HSE06 gives Ga₂Ag₂GeO₆ (space group No. 12) a calculated least direct gap of 2.51 eV and a calculated band gap with spin-orbit coupling of 2.43 eV.
HSE06 gives ClO₂SbF₆ (space group No. 13) a calculated least direct gap of 4.14 eV, a calculated band gap with spin-orbit coupling of 4.14 eV and a calculated least direct gap with spin-orbit coupling of 4.14 eV.
r2SCAN predicts that Ca3Rh4In4 (space group I-43m) has a field gradient Vzz (In) of -17.5 ×10²¹ V/m², a field gradient's asymmetry (In) of 0.00, a quadrupole coupling size (In) of 327 MHz and a highest NQR line (In) of 54.5 MHz.
r2SCAN+rVV10 gives C₂₀H₂₆N₄O₆ (space group No. 2) a mean electron effective mass of 5.50 m_e.
r2SCAN predicts that Li2Mg3PaSe6 (space group C2/m) has an electron mass (at 2° from a) of 3.8 m_e, an electron mass (along b) of 4.2 m_e and an electron mass (at 2° from the normal to the ab plane) of 34 m_e.
HSE06 predicts that Pd₂Ca₂Si (space group No. 43) has a calculated band gap of 0.00 eV.
r2SCAN predicts that Au₂ScYSi₂ (space group No. 156) has a plasma frequency of 1.56 eV, a rms Fermi velocity of 2.74 ×10⁵ m/s, a resistivity times mean free path of 79.9 ×10⁻¹⁶ Ω m², a lowest plasma frequency of 1.05 eV, a highest plasma frequency of 1.76 eV and a resistivity times mean free path along best axis of 66.2 ×10⁻¹⁶ Ω m².
HSE06 predicts that BiSF (space group No. 186) has a calculated band gap of 2.35 eV.
r2SCAN+rVV10 predicts that CmSbSe (space group P4/nmm) has a volume of 25.9 Å³/atom.
r2SCAN+U predicts that Np₂LaO₆ (space group No. 2) has an electrons per atom (filled shells, Np 5f) of 3.6, a band centre from the valence band top (filled shells, Np 5f) of -1.50 eV, an electrons per atom (filled shells, O 2p) of 4.6 and a band centre from the valence band top (filled shells, O 2p) of -3.13 eV.
r2SCAN gives Zn₃IrSr₃ (space group No. 12) a volume of 27.0 Å³/atom.
r2SCAN+U predicts that MnZn₂SrF₈ (space group No. 82) has an electron mass (in the ab plane) of 0.50 m_e and an electron mass (along c) of 0.53 m_e.
r2SCAN+rVV10 gives LaKTe₂ (space group No. 166) a hole mass (in the ab plane) of 0.61 m_e and a hole mass (along c) of 2.3 m_e.
r2SCAN+rVV10 gives C₁₃H₁₄ClN₃O₃Pt (space group No. 2) a mean Bader basin volume (N) of 10.7 Å³, a mean Bader basin volume (H) of 5.7 Å³, a mean Bader basin volume (Pt) of 21.0 Å³, a mean Bader basin volume (C) of 9.6 Å³, a mean Bader basin volume (O) of 16.1 Å³ and a mean Bader basin volume (Cl) of 29.9 Å³.
r2SCAN gives MgNi4Rh (space group F-43m) a mean Bader basin volume (Mg) of 5.2 Å³, a mean Bader basin volume (Ni) of 12.4 Å³ and a mean Bader basin volume (Rh) of 18.4 Å³.
r2SCAN gives MgZrPd2 (space group Fm-3m) a volume of 17.3 Å³/atom.